With optB86b-vdW, we obtain for a bilayer of MoSSe (Se-Mo-S from the bottom) on MoSSe (S-Mo-Se from the bottom) in AbA BcB stacking (at +4% biaxial strain, sites lettered from the bottom, anions in capitals) (remark: not checked against measurements; sensitive to the choice of valence shells) an interlayer spacing between the facing atomic planes of 3.144 Å.